Task: estimate the ωB97X-D3(BJ) result for gas-phase ligand exchange between WCl₅ and AlH₃ to form WHCl₄ and AlH₂Cl.
Answer: change in entropy from reactants to products at 298 K and 1 bar 34.9 J/(mol K) and vibrational zero-point term in Δ_rH 7.4 kJ/mol

Q: What does rev-vdW-DF2 give for the Si₂ adsorbate on the Al/Ni-terminated NiAl(110) facet (remark: this method missed its lab check)?
A: The reaction energy of formation from gaseous SiH₄ and gaseous H₂ is -0.20 eV.